## La2YScO (P4/mmm)
r2SCAN+rVV10 results
interband ε2 (0.5 eV): 57
interband ε2 (0.75 eV): 45
interband ε2 (1 eV): 37
interband ε2 (1.25 eV): 28
interband ε2 (1.5 eV): 23
interband ε2 (2 eV): 17

## ZrIrGa4 (Cmcm)
r²SCAN results
interband ε2 (0.5 eV): 58
interband ε2 (0.75 eV): 52
interband ε2 (1 eV): 37
interband ε2 (1.25 eV): 31
interband ε2 (1.5 eV): 33
interband ε2 (2 eV): 27

## Mg2Pd3Ga2 (C2/m)
r²SCAN results
interband ε2 (0.5 eV): 40
interband ε2 (0.75 eV): 29
interband ε2 (1 eV): 43
interband ε2 (1.25 eV): 31
interband ε2 (1.5 eV): 23
interband ε2 (2 eV): 12

## Ba2Au4InSi3 (P-4m2)
r²SCAN results
interband ε2 (0.5 eV): 57
interband ε2 (0.75 eV): 28
interband ε2 (1 eV): 21
interband ε2 (1.25 eV): 17
interband ε2 (1.5 eV): 15
interband ε2 (2 eV): 17

## ordered ScHf0.75Ti0.25N2 (R-3m)
r²SCAN results
interband ε2 (0.5 eV): 7.7
interband ε2 (0.75 eV): 7.4
interband ε2 (1 eV): 6.4
interband ε2 (1.25 eV): 4.2
interband ε2 (1.5 eV): 2.6
interband ε2 (2 eV): 0.98

## Sc2Zr2CBi2 (I4/mmm)
r²SCAN results
interband ε2 (0.5 eV): 41
interband ε2 (0.75 eV): 31
interband ε2 (1 eV): 32
interband ε2 (1.25 eV): 24
interband ε2 (1.5 eV): 10
interband ε2 (2 eV): 12

## Mg5Ir (C2/m)
r²SCAN results
interband ε2 (0.5 eV): 43
interband ε2 (0.75 eV): 49
interband ε2 (1 eV): 48
interband ε2 (1.25 eV): 41
interband ε2 (1.5 eV): 30
interband ε2 (2 eV): 17

## YZrAu4 (P4/mmm)
r²SCAN results
interband ε2 (0.5 eV): 21
interband ε2 (0.75 eV): 14
interband ε2 (1 eV): 20
interband ε2 (1.25 eV): 25
interband ε2 (1.5 eV): 20
interband ε2 (2 eV): 22